Simulation summary

Calculations on MnNi3Ga2 (P-3m1) (+0.75% biaxial strain in the (0001) plane) with HSEsol yield a net magnetization of 1.0 μB per atom.

Calculations on Ni9Pt2Mn (P-3m1, trigonal) with GGA-PBEsol yield a mixing enthalpy with respect to Pm-3m MnNi3 and Pm-3m PtNi3 of 7.668 meV/atom, a Poisson's ratio νH in the Hill approximation of 0.304, a polycrystalline longitudinal elastic wave velocity vl of 5.492 km s⁻¹, a transverse wave speed cT in a polycrystalline solid of 2.917 km s⁻¹ and a Debye temperature ΘD from the average sound velocity of 430.8 K.

With HSE06, we obtain for NiFeRe (P3m1, trigonal) (remark: not the ground state; doubtful) a formation energy of 0.2 eV per atom.

With GGA-PBEsol, we obtain for Mo5WC6 (P-6m2, hexagonal) a wavenumber of the lowest-lying optical phonon at the Brillouin zone centre (negative if imaginary) of 97.43 1/cm, a phonon-limited basal-plane resistivity at 300 K of 7.584 μΩ-cm, a c-axis ρe-ph at 300 K of 10.73 μΩ-cm, an electron-phonon coupling constant λ of 0.168 and an electron mean free path (EMFP) at 300 K of 22.95 nm.